DFT results

Compound & System & Theory & Remark & Result \\
\hline
N dangling bond (backed by two Ga and one Al) near the interface of Si$_{3}$N$_{4}$ on the polar faces of Al$_{0.25}$Ga$_{0.75}$N & 1.0 Å into the Al0.25Ga0.75N from interface 2, the N face, (000-1), of Al0.25Ga0.75N against Si3N4, total charge 0, reaction: N-H + H′2 → N-H′ + HH′ & HSE06 & one path at one site in one model; an end point may not be fully relaxed; more than one step, with one saddle converged; not checked against measurements & energy of the transition state relative to the neutral passivated site alone and H2 in the gas 2.45 eV \\
Si DB (back bonds: 2 Ge, 1 Si) near the HfO$_{2}$/SiO$_{2}$/Si$_{0.75}$Ge$_{0.25}$(001) interface (Si$_{0.75}$Ge$_{0.25}$ pseudomorphic to Si) & 0.6 Å into the Si0.75Ge0.25 from interface 4, the lower (001) face of Si0.75Ge0.25 against SiO2, total charge 0, reaction: Si-H + H′2 → Si-H′ + HH′ & HISS & one path at one site in one model; more than one step, with one saddle converged; the same calculation in HSE06 missed its lab check & energy of the transition state relative to the neutral passivated site alone and H2 in the gas 3.49 eV \\
a Si dangling bond (backed by two Si and one O) near the interface of HfO2/SiO2 on Si(001) & 0.5 Å into the Si from interface 4, the lower (001) face of Si against SiO2, total charge 0, reaction: Si-H + H′2 → Si-H′ + HH′ & r²SCAN+rVV10 & one path at one site in one model; the same calculation in HSE06 missed its lab check & energy of the transition state relative to the neutral passivated site alone and H2 in the gas 2.02 eV; energy of the final state relative to the neutral passivated site alone and H2 in the gas -0.27 eV \\